Within r2SCAN, Si_Al-Sr_La in rhombohedral perovskite LaAlO₃ (charge 0, C1 symmetry) is found to have an average distance between the defect Si atom and 6 neighboring O atoms of 1.814 Å and a total magnetic moment (spin contribution) of 0 Bohr magnetons.